DFT results

Q: What does r²SCAN give for Ca4Bi2O [I4/mmm] (+3% shear strain between [100] and [001])?
A: The lowest optical phonon at the zone centre (negative if imaginary) is 54.41 cm⁻¹, the mean electronic relative permittivity is 8.710 and the long-wavelength refractive index (mean over directions) is 2.951.

Task: estimate the PBEsol result for L12 Ni3Pd [Pm-3m].
Answer: density of states within about 0.2 eV of the Fermi level 1.647 states/eV per atom, mean Fermi velocity 2.582 10⁵ m/s, spin polarisation near the Fermi level -77.40 %, shear modulus (Hill average) 95.81 GPa, Young's modulus (Hill average) 250.6 GPa and elastic constant C11 299.1 GPa

Q: What does r2SCAN+D3(BJ) give for Zn2SiGeSe6 [R3] (-1.5% uniaxial strain along [0001])?
A: The computed smallest direct gap is 0.741 eV.

Q: What does r²SCAN give for Zr6NiGa2 [P-62m] (at 4 GPa) (remark: without LO-TO splitting)?
A: The highest zone-center phonon frequency is 231 cm-1.

Task: estimate the r2SCAN+rVV10 result for BeMg2O3 [Imm2] (remark: doubtful).
Answer: hole mass (harmonic mean over directions) 1.162 m_e

Q: What does r2SCAN+D3(BJ) give for LiBSe2 [I-42d] (at 3 GPa)?
A: The volume is 16.7 Å³/atom.

Q: What does LDA give for Ag2CdSnS4 [Pm] (+4.5% uniaxial strain along [100]) (remark: without LO-TO splitting)?
A: The highest zone-center phonon frequency is 335 cm-1.

Task: estimate the MACE-MPA-0 (machine-learned potential) result for CoNi5 [P4/mmm].
Answer: shear modulus (Hill average) 100.9 GPa, Young's modulus (Hill average) 262.2 GPa, elastic constant C11 377.1 GPa, elastic constant C12 97.03 GPa, elastic constant C13 175.2 GPa and elastic constant C33 313.7 GPa